The (001) surface of C11b NbSi2 (I4/mmm) (12.2 Å film) was studied in DFT (PBEsol) (remark: doubtful: it includes the strain energy of another functional's geometry), where its surface energy equals 2.02 J m⁻².

Neutral antisite Si on the Pt sublattice in tetragonal PtSi₄ (P4/nbm) (40-atom cell, Si-rich) was studied in DFT (PBE) (remark: doubtful), where its defect formation enthalpy ΔHf equals 2.64 eV.

the (110) zinc-blende Sn₀.₅Ge₀.₅ surface (8.8 Å film, hydrogen-capped) was studied in r²SCAN+rVV10, where its E_vac − E_CBM equals 3.83 eV.

GaAl4Sb5 (Imm2) was studied in DFT (r2SCAN), where its cell length a equals 4.370 Å, its lattice parameter b equals 21.83 Å and its cell length c equals 6.169 Å.

monoclinic InN₆Sc₅ (C2/m) was studied in DFT (PBEsol), where its computed band gap equals 0.44 eV.

Within DFT (PBE), a substitutional Nb impurity at the Zr site in tetragonal F₂SeZr (P4/mmm) (1 in 8) is found to have a cell length a of 4.197 Å, a cell length c of 5.131 Å, a mean distance between the dopant and its 4 nearest neighbours of 2.097 Å and a per-atom volume change ΔV/V0 of -0.678 %.

the (112̄0) rhombohedral ordered CdS₀.₆Se₀.₂Te₀.₂ surface (R3m) (6.4 Å film) was studied in PBE+D3(BJ), where its ionization potential (IP) equals 5.61 eV.

Within spline MEAM (force field), the (311) W surface (3.8 Å film) is found to have a surface energy of 3.59 J m⁻². Measurements on W (Im-3m) find a mean surface energy of 2.9 J/m² (crystal-vapor).

Within hybrid DFT (HSE06), trigonal Ge₅Si (P3̄m1) is found to have a computed maximum bandgap in the neighbourhood of the Fermi energy of 0.638 eV and a computed occupied-unoccupied gap of 0.638 eV.

the (010) orthorhombic ordered Zr₀.₅Ti₀.₅N surface (Pmmn) (8.9 Å film) was studied in DFT (PBEsol) (remark: doubtful: it includes the strain energy of another functional's geometry), where its surface energy equals 1.55 J m⁻².

Within PET-OMat-S (machine-learned potential), orthorhombic ordered AlP₀.₅As₀.₅ (Pmn2₁) is found to have a mean atomic volume of 22.1 Å^3/atom.

orthorhombic Al₃CoTaTi (Amm2) was studied in DFT (PBEsol), where its cell length a equals 3.960 Å, its lattice parameter b equals 3.762 Å, its cell length c equals 11.78 Å, its mass per unit volume equals 6.980 g/cc, its average distance from each atom to its closest neighbor equals 2.666 Å and its minimum atomic pair distance r_min equals 2.645 Å.

cubic ordered Zn₀.₇₅Cd₀.₂₅Se (P4̄3m) was studied in DFT-LDA, where its mean atomic volume equals 22.8 Å^3/atom.

Within DFT (PBEsol), a substitutional Ag impurity at the Cu site in L11 CuPt (12.5% Ag) is found to have a density of states within about 0.4 eV of the Fermi energy of 0.493 states/eV per atom.

A substitutional vanadium impurity at the Mo site in hexagonal MoTe₄Ti (P6̄m2) (1 in 4) was studied in PET-OMat-S (machine-learned potential) (remark: doubtful: it includes the strain energy of another functional's geometry), where its substitution energy equals -0.08 eV.

Within DFT (PBEsol), Y substituting for Zr in Hf3ZrO8 (P-42m) (1 in 4) is found to have a substitution energy of 2.28 eV.

A neutral Li interstitial in tetragonal ordered Zr₀.₇₅Ti₀.₂₅O₂ (I4̄2m) (24-atom cell, from the pure elements) was studied in DFT (PBE), where its defect formation enthalpy ΔHf equals 0.70 eV.

Within DFT (PBE), the (0001) trigonal Li₂MnO₂ surface (P3̄m1) (10.5 Å film) (remark: doubtful: it includes the strain energy of another functional's geometry) is found to have a surface energy of 0.40 J m⁻².

wurtzite CSi (under +1.5% of biaxial strain in the (0001) plane) was studied in hybrid DFT (HSE06), where its computed maximum bandgap in the neighbourhood of the Fermi energy equals 3.347 eV and its computed occupied-unoccupied gap equals 3.347 eV. Experiment gives unstrained CSi (2H, P63mc) a band gap of 3.3 eV.

rhombohedral Al₃GePd₃Pt (R3) was studied in DFT (PBE), where its density of states within about 0.4 eV of the Fermi energy equals 0.224 states/eV per atom.

Within DFT (PBE), the (112̄0) rhombohedral Al₃Cu₄ surface (R3̄m) (6.7 Å film) is found to have a vacuum work function of 4.03 eV.

the (010) monoclinic AlAs₂B₃P₂ surface (Cm) (6.8 Å film) was studied in DFT (PBEsol), where its E_vac − E_CBM equals 4.85 eV.

Within PBE+D3, the (111) cubic Au₃Cu surface (Pm3̄m) (6.9 Å film) (remark: doubtful: the k-mesh, or the interpolation on it, may be too coarse) is found to have a vacuum work function of 5.10 eV.

Within HSE06@PBE, AlN is found to have a computed lowest direct bandgap of 5.619 eV. In experiments on it, the band gap is 6.23 eV (wurtzite).